Calculated properties

monoclinic hafnia, Ag interstitial (Ag_i), charge +2, spin 1/2, about Ci symmetry, nucleus: Hf with 7 O at 2.02 to 2.31 Å, 3.31 Å from the atom with the most spin, mean of 2 alike | PBEsol on HSE06 geometries (remark: hardly checked against measurements for such a metal; the isotropic part lacks core polarization) | isotropic ¹⁷⁷Hf hyperfine coupling a -3.63 MHz | axial ¹⁷⁷Hf hyperfine coupling b (A∥ = a + 2b) -0.12 MHz